{"formula": "Si(100)-(2×1), with one H on each dimer atom", "case": "etch step (*Si)2(*SiH)SiF + HF(g) + H2O(g) → (*Si)2SiF2 + *SiH2 + H2O(g) (HF breaking the Si-Si dimer bond, with H2O as the proton's relay; doped with P; P in place of a subsurface Si, two bonds from the site), 1.18 nm² cell", "xc": "rev-vdW-DF2//r²SCAN+rVV10", "remark": "not checked against measurements; a state is metallic, and so sensitive to the k-mesh", "ΔE_ads of the co-adsorbed reactant pair (negative if favorable) [eV]": -0.78}